Calculated properties

| Formula | Space group | System | Functional | Remark | Result | experiment |
|---|---|---|---|---|---|---|
| SrSnWO6 | P312 | - | HSE06 | without LO-TO splitting | highest-frequency Γ mode without LO–TO splitting 803 1/cm | - |
| rhombohedral ordered In0.75Al0.25Bi | R3m, no. 160 | - | optB88-vdW | - | average volume per atom 38.8 Å³ per atom | - |
| trigonal LiRbTeCl6 | P312, no. 149 | - | HISS | - | B0 13 GPa | - |
| hexagonal Zr3Al | P-6m2, no. 187 | fixed MgZr3 cell | PBEsol | doubtful | ab-plane electron-phonon resistivity at 300 K 156.4 μΩ cm; c-axis electron-phonon resistivity at 300 K 131.8 μΩ cm; electron-phonon coupling constant λ 2.782; electron mean free path (EMFP) at 300 K 1.099 nm | unstrained Zr3Al (Pm-3m): resistivity 93 μΩ cm (293 K) |